{"formula": "MoO(NH3)Cl2 adsorbed on Mo/N-terminated β-Mo2N(001)", "xc": "rev-vdW-DF2", "remark": "this method missed its lab check; some starts fell apart, so it may be short-lived", "ΔE_form, energy zero set by solid Mo and HCl, NH3, H2O and H2 gases [eV]": -5.18}